When VCoNiZn in F-43m is calculated with r2SCAN meta-GGA, the calculated band gap Eg is 0.00 eV. We ran HSE06 hybrid DFT on triclinic CoCl₃F₄ in P1̄ and found that its calculated band gap Eg is 0.49 eV. We ran HSE06 hybrid DFT on CsTi2OTe2 in P4/mmm and found that its calculated band gap Eg is 0.00 eV. When monoclinic CsRh₂F₇ in C2/c is calculated with HSE06 hybrid DFT, the calculated band gap Eg is 3.18 eV.